Calculated properties

| compound | symmetry | system | functional | remark | result |
|---|---|---|---|---|---|
| Al1 As1 O6 V1 | P42nm | temperature: 600 K | r2SCAN+U | - | 50% thermal conductivity accumulation frequency 114 1/cm; 90% thermal conductivity accumulation frequency 336 1/cm |
| F8 Mg1 Mn3 | Pm-3m | - | r2SCAN+U | has imaginary modes | maximum imaginary frequency in the phonon spectrum (given as negative) -144 1/cm; highest lattice vibrational frequency 467 1/cm; maximum ω_LO(Γ) 462 1/cm |
| F6 In1 La1 | Fm-3m | hole-type charge carriers | r2SCAN+SOC | - | S (900 K, doping 1e+18 cm⁻³) 854 uV/K; S (900 K, doping 1e+19 cm⁻³) 656 uV/K; S (900 K, doping 1e+20 cm⁻³) 458 uV/K; S (900 K, doping 1e+21 cm⁻³) 262 uV/K |
| 2H-molybdenum diselenide | - | hole-type charge carriers | r2SCAN+SOC | The undoped crystal's own electrons and holes change the coefficient by 10 μV/K or more up to 10¹⁸ per cm³ at 900 K, and the second set's often at heavier doping and lower temperature too. Those values hang on the gap, and on giving electrons and holes the same relaxation time. r2SCAN usually makes a gap too narrow. HSE06 gives these bands a gap of 1.46 eV | S (900 K, doping 1e+18 cm⁻³) 502 uV/K; S (900 K, doping 1e+19 cm⁻³) 451 uV/K; S (900 K, doping 1e+20 cm⁻³) 262 uV/K; S (900 K, doping 1e+21 cm⁻³) 124 uV/K |
| Ca1 K2 O7 V2 | P-1 | hole-type charge carriers | HSE06+SOC | The holes are so heavy that they may hop rather than move in bands, which the calculation assumes | S (900 K, doping 1e+18 cm⁻³) 796 uV/K; S (900 K, doping 1e+19 cm⁻³) 597 uV/K; S (900 K, doping 1e+20 cm⁻³) 399 uV/K; S (900 K, doping 1e+21 cm⁻³) 200 uV/K |
| D024 HfPt3 | P63/mmc | electrons as charge carriers | HSE06+SOC | - | S (600 K, doping 1e+18 cm⁻³) -2 uV/K; S (600 K, doping 1e+19 cm⁻³) -2 uV/K; S (600 K, doping 1e+20 cm⁻³) -4 uV/K; S (600 K, doping 1e+21 cm⁻³) -14 uV/K |
| Ti3GaC2 MAX phase | - | - | HSE06+SOC | - | intrinsic σ/τ at 300 K 300 ×10¹⁸ per Ω m s; intrinsic σ/τ at 600 K 300 ×10¹⁸ per Ω m s; intrinsic σ/τ at 900 K 300 ×10¹⁸ per Ω m s |
| Ba1 Pd1 S2 | Cmcm | - | r2SCAN+SOC | The undoped crystal's own electrons and holes change the coefficient by 10 μV/K or more up to 10¹⁸ per cm³ at 300 K, up to 10¹⁹ at 600 K and up to 10²⁰ at 900 K, and the second set's often at heavier doping and lower temperature too. Those values, of which some even have their sign reversed, hang on the gap, and on giving electrons and holes the same relaxation time. r2SCAN usually makes a gap too narrow. HSE06 gives these bands a gap of 1.19 eV | undoped thermopower S at 300 K with relaxation time inversely proportional to the DOS -532 uV/K; undoped thermopower S at 600 K with relaxation time inversely proportional to the DOS -270 uV/K; undoped thermopower S at 900 K with relaxation time inversely proportional to the DOS -177 uV/K |
| K1 O12 P3 Sn2 | R-3 | electrons as charge carriers | r2SCAN+SOC | - | S (600 K, doping 1e+18 cm⁻³) -504 uV/K; S (600 K, doping 1e+19 cm⁻³) -308 uV/K; S (600 K, doping 1e+20 cm⁻³) -132 uV/K |
| Ba5 F2 Hf1 N4 | Amm2 | - | DFT (r2SCAN) | - | elastic stiffness C44 15.3 GPa; elastic stiffness C55 18.4 GPa; elastic stiffness C66 19.9 GPa |
| Mo3 Se8 W1 | P-6m2 | - | r2SCAN+SOC | The undoped crystal's own electrons and holes change the coefficient by 10 μV/K or more up to 10¹⁸ per cm³ at 900 K, and the second set's often at heavier doping and lower temperature too. Those values hang on the gap, and on giving electrons and holes the same relaxation time. r2SCAN usually makes a gap too narrow | thermopower S (undoped, a direction, 600 K) -59 uV/K; thermopower S (undoped, a direction, 900 K) -17 uV/K |
| Be1 Hg1 Te2 | Pna21 | - | r2SCAN+rVV10 and r2SCAN | - | highest longitudinal piezoelectric constant e 0.09 C/m²; effective d_33 along the optimum direction 1.8 pC/N; largest shear component of the piezoelectric strain tensor 4.4 pC/N; magnitude of the hydrostatic piezoelectric coefficient d_h 0.8 pC/N; piezoelectric voltage constant g_33 maximized over crystal orientation 14.7 mV m/N; largest squared thickness coupling factor 0.1 % |
| Ba3 Ca1 Se4 | Cmmm | - | r2SCAN+rVV10 | - | 1D u_rms(Ba) at 298 K 0.100 angstrom; 1D u_rms(Ca) at 298 K 0.114 angstrom; 1D u_rms(Se) at 298 K 0.106 angstrom |
| Au1 P1 Si1 | R3m | - | r2SCAN+SOC | The undoped crystal's own electrons and holes change the coefficient by 10 μV/K or more up to 10¹⁹ per cm³ at 900 K, and the second set's often at heavier doping and lower temperature too. Those values hang on the gap, and on giving electrons and holes the same relaxation time. r2SCAN usually makes a gap too narrow. HSE06 gives these bands a gap of 1.34 eV | thermopower S (undoped, a direction, 600 K) -490 uV/K; thermopower S (undoped, a direction, 900 K) -336 uV/K; thermopower S (undoped, c direction, 600 K) -418 uV/K; thermopower S (undoped, c direction, 900 K) -244 uV/K |
| HgTe | P3221 | electrons | r2SCAN+SOC | The undoped crystal's own electrons and holes change the coefficient by 10 μV/K or more up to 10¹⁹ per cm³ at 900 K, and the second set's often at heavier doping and lower temperature too. Those values hang on the gap, and on giving electrons and holes the same relaxation time. r2SCAN usually makes a gap too narrow. HSE06 gives these bands a gap of 0.89 eV | maximum S²σ/τ at 300 K 14 ×10¹⁰ W/(m K² s); maximum S²σ/τ at 600 K 39 ×10¹⁰ W/(m K² s); maximum S²σ/τ at 900 K 69 ×10¹⁰ W/(m K² s) |
| CaLaAsS | R3m | - | r2SCAN+rVV10 and r2SCAN | - | electron Fröhlich coupling constant 0.951; electron polaron binding energy 31 meV; e⁻ polaron eff. mass 0.42 m0; hole–LO-phonon Fröhlich coupling α_h 1.30; hole polaron binding energy 42 meV; polaron effective mass m_p* (holes) 0.98 m0 |
| Co1 N1 Se1 | C2/m | - | r2SCAN+U+rVV10 and HSE06 | - | ε_∞ 5.02; ionic part of the relative permittivity 2.21; optical index n 2.24; refractive index anisotropy (Δn) 0.668; reflectance in the transparent region below the gap 0.147; electronic polarisability 9.01 Å³ per formula unit |
| Pt1 Sn1 Te1 | Pca21 | hole-type charge carriers | r2SCAN+SOC | The undoped crystal's own electrons and holes change the coefficient by 10 μV/K or more up to 10¹⁹ per cm³ at 300 K, up to 10²⁰ at 600 K and up to 10²⁰ at 900 K, and the second set's often at heavier doping and lower temperature too. Those values hang on the gap, and on giving electrons and holes the same relaxation time. r2SCAN usually makes a gap too narrow. HSE06 gives these bands a gap of 0.17 eV | S (600 K, doping 1e+18 cm⁻³) 89 uV/K; S (600 K, doping 1e+19 cm⁻³) 122 uV/K; S (600 K, doping 1e+20 cm⁻³) 215 uV/K; S (600 K, doping 1e+21 cm⁻³) 100 uV/K |
| SrAl2Si2O8 | C2/c | holes | r2SCAN+SOC | The holes are so heavy that they may hop rather than move in bands, which the calculation assumes | S (300 K, doping 1e+18 cm⁻³) 742 uV/K; S (300 K, doping 1e+19 cm⁻³) 543 uV/K; S (300 K, doping 1e+20 cm⁻³) 344 uV/K; S (300 K, doping 1e+21 cm⁻³) 136 uV/K |
| ZnAu2(CN)8·8H2O | P-1 | electrons as charge carriers | r2SCAN+SOC | - | S (900 K, doping 1e+18 cm⁻³) -726 uV/K; S (900 K, doping 1e+19 cm⁻³) -528 uV/K; S (900 K, doping 1e+20 cm⁻³) -329 uV/K; S (900 K, doping 1e+21 cm⁻³) -128 uV/K |
| Ge1 O1 Se1 | P21/c | - | r2SCAN and r2SCAN+rVV10 | - | static ε_r 7.4 |
| alpha-zinc metaphosphate | - | - | DFT (r2SCAN) | - | rms displacement u_rms of Zn along [100] at T = 298 K 0.082 angstrom; √⟨u_b²⟩ of Zn at 298 K 0.090 angstrom; Zn c-axis RMS displacement at 298 K 0.087 angstrom; rms displacement u_rms of P along [100] at T = 298 K 0.070 angstrom; √⟨u_b²⟩ of P at 298 K 0.077 angstrom; P c-axis RMS displacement at 298 K 0.065 angstrom |
| LaScSe3 | Pnma | at 300 K | r2SCAN+rVV10 | - | lattice thermal conductivity κ_L in the a direction 1.2 W/m·K; LTC along the b-axis 2.4 W/m·K; κ_lat (c axis) 1.2 W/m·K |
| Bi1 O4 Ru1 | Pc | temperature: 600 K | DFT (r2SCAN) | - | force from third-order IFCs as % of that from second-order IFCs at classical thermal displacements 21; Γ_4ph as a percentage of Γ_total for heat-carrying phonons 14; percentage contribution of tunneling to thermal conductivity 40 |
| Se2 Te1 Zn3 | Cc | - | r2SCAN+SOC | - | n_i at 900 K 8.6e+14 per cm³ |
| HgAsP | P3m1 | electrons | HSE06+SOC | - | S (300 K, doping 1e+18 cm⁻³) -410 uV/K; S (300 K, doping 1e+19 cm⁻³) -219 uV/K; S (300 K, doping 1e+20 cm⁻³) -72 uV/K; S (300 K, doping 1e+21 cm⁻³) -31 uV/K |
| Dy2NiAs2 | P63/mmc | electrons | r2SCAN+SOC | The undoped crystal's own electrons and holes change the coefficient by 10 μV/K or more up to 10²¹ per cm³ at 300 K, up to 10²¹ at 600 K and up to 10²¹ at 900 K, and the second set's often at heavier doping and lower temperature too. Those values hang on the overlap, and on giving electrons and holes the same relaxation time. r2SCAN can close a real gap. In the DFT code and without spin-orbit coupling, HSE06 gives these bands no gap | S (900 K, doping 1e+18 cm⁻³) -24 uV/K; S (900 K, doping 1e+19 cm⁻³) -24 uV/K; S (900 K, doping 1e+20 cm⁻³) -25 uV/K; S (900 K, doping 1e+21 cm⁻³) -34 uV/K |
| Ag1 Bi1 O2 | P21/m | - | r2SCAN+rVV10 and r2SCAN | - | electron Fröhlich coupling constant 1.51; electron polaron binding energy 62 meV; e⁻ polaron eff. mass 0.61 m0; hole–LO-phonon Fröhlich coupling α_h 2.64; hole polaron binding energy 111 meV; polaron effective mass m_p* (holes) 2.4 m0 |
| Li3BP2O8 | P-1 | - | DFT (r2SCAN) | - | strongest IR peak position 892 1/cm; integrated IR intensity (strongest peak) 1844 km/mol; total integrated IR intensity 9839 km/mol; maximum polar-mode LO frequency ω_LO 1273 1/cm |
| Dy3 Ga1 Ni1 Se7 | P63 | temperature: 600 K | DFT (r2SCAN) | - | κ_L 0.60 W/m·K; lattice thermal conductivity κ_l in the absence of isotopic disorder 0.60 W/m·K; lattice contribution to the thermal conductivity with 100 nm grains 0.53 W/m·K; phonon thermal diffusivity D_ph 0.34 mm²/s; constant-volume heat capacity 1.77 MJ/(m³ K); heat-capacity-weighted anharmonic linewidth (% of frequency) 5.1 |
| As2 Ga2 Sr1 | P2/m | - | r2SCAN+SOC | The undoped crystal's own electrons and holes change the coefficient by 10 μV/K or more up to 10¹⁹ per cm³ at 900 K, and the second set's often at heavier doping and lower temperature too. Those values hang on the gap, and on giving electrons and holes the same relaxation time. r2SCAN usually makes a gap too narrow. HSE06 gives these bands a gap of 0.83 eV | n_i at 300 K 4.7e+13 per cm³; n_i at 600 K 4.9e+16 per cm³; n_i at 900 K 8.2e+17 per cm³ |
| CuTiF6 | P-1 | - | r2SCAN and HSE06 | - | static ε_r 7.8 |